{"formula": "rock-salt sodium hydride", "case": "(110) face, 5.1 Å film", "xc": "PBE", "film thickness (nucleus to nucleus) [Å]": 3.270, "minimum nearest-neighbour distance [Å]": 2.334}
{"formula": "ordered Mo0.5W0.5S2", "sg": "P-6m2", "case": "under +1.6% of biaxial strain in the (0001) plane", "xc": "rev-vdW-DF2", "a-axis lattice constant [Å]": 3.219, "c-axis lattice parameter [Å]": 12.29}
{"formula": "MoTa", "sg": "Cmmm", "case": "(100) face, 9.7 Å film", "xc": "PBE", "mean distance to the closest neighbouring atom [Å]": 2.695, "film thickness (nucleus to nucleus) [Å]": 7.934, "minimum nearest-neighbour distance [Å]": 2.636}
{"formula": "GaAl2N3", "sg": "P-3m1", "case": "neutral Al-on-N antisite (next to 6 Al), 24-atom cell", "xc": "r2SCAN", "average nearest-neighbor outward relaxation at the defect site [Å]": 0.166, "maximum host-atom displacement Δr_max [Å]": 0.178}
{"formula": "HfSTe", "case": "two-dimensional (2D) nanosheet", "xc": "PW91", "remark": "doubtful", "WF [eV]": 4.76}
{"formula": "ordered SnGe0.5Si1.5N4", "sg": "C2", "case": "indium atom occupying a silicon lattice site (site 1 of 2), 1 in 6", "xc": "PBE", "a-axis lattice constant [Å]": 9.968, "lattice constant b [Å]": 6.905, "c-axis lattice parameter [Å]": 7.062, "average nearest-neighbor distance at the 4-coordinate dopant site [Å]": 2.117, "change in cell volume per atom [%]": 4.746}
{"formula": "ordered Mg0.5Zn0.5O", "sg": "P-4m2", "case": "neutral zinc vacancy, 32-atom cell, from the pure elements", "xc": "PBE", "remark": "doubtful: it includes the strain energy of another functional's geometry", "formation energy E_f [eV]": 6.05}
{"formula": "ordered In0.5AlGa0.5O3", "sg": "R3", "case": "silicon atom occupying an aluminum lattice site (site 1 of 2), 12.5% Si", "xc": "PBEsol+D3(BJ)", "calculated largest spacing between adjacent energy levels near the Fermi level [eV]": 2.584, "calculated energy gap between occupied and unoccupied states [eV]": 0.000}
{"formula": "ZnCd2SeTe2", "sg": "Imm2", "case": "(010) face, 10.9 Å film", "xc": "PBE0@PBE", "VBM depth below vacuum [eV]": 5.97}
{"formula": "AlGa3N4", "sg": "Cm", "xc": "LDA", "remark": "doubtful: it includes the strain energy of another functional's geometry", "ΔEf [eV/atom]": -1.19}
{"formula": "Na4Cl3F", "sg": "Pm-3m", "xc": "MACE-MPA-0 (machine-learned potential)", "bulk elastic modulus [GPa]": 24}
{"formula": "B2 HgLi", "xc": "r2SCAN", "a-axis lattice constant [Å]": 3.293, "experiment": "a = 3.315 Å (CsCl type)"}
{"formula": "ordered AlAs0.5P0.5", "sg": "Cm", "xc": "PET-OMat-S (machine-learned potential)", "ΔEf [eV/atom]": -0.55}
{"formula": "ordered Zr0.5Ti0.5N", "sg": "R-3m", "case": "(10-10) face, 3.6 Å film", "xc": "LDA", "surface energy σ [J/m2]": 3.10}
{"formula": "tetraindium tritelluride", "sg": "R-3m", "case": "chlorine atom occupying a tellurium lattice site (site 2 of 2), 16.7% Cl", "xc": "r2SCAN", "a-axis lattice constant [Å]": 4.364, "c-axis lattice parameter [Å]": 39.89, "average nearest-neighbor distance at the 6-coordinate dopant site [Å]": 3.252, "change in cell volume per atom [%]": 2.048}
{"formula": "Sn3Si4", "sg": "Cm", "case": "neutral silicon vacancy (site 8 of 8), 42-atom cell, Si-rich", "xc": "PBEsol", "formation energy E_f [eV]": -0.71}